Simulation summary

Crystal, Case, Theory, Remark, Mean absolute ⁶⁷Zn quadrupolar coupling constant C_Q over 5 sites where that atom is Zn [MHz], "Unsigned ⁶⁷Zn QCC (C_Q), min. over 5 Zn sites [MHz]", Maximum magnitude of the ⁶⁷Zn quadrupolar coupling constant C_Q over 5 sites where that atom is Zn [MHz], "Site-to-site variation in the absolute ⁶⁷Zn quadrupole coupling constant C_Q (1σ, 5 zinc sites) [MHz]"
low-density a-InGaZnO4 (ρ = 5.24 g/cm³), nearest metal to an H on metal at an O vacancy holding two H (charge 0), DFT (r2SCAN), such values missed their lab check; a learned potential made the glass; most sites include a lasting rearrangement of the glass, 26.4, 16.1, 34.1, 7.2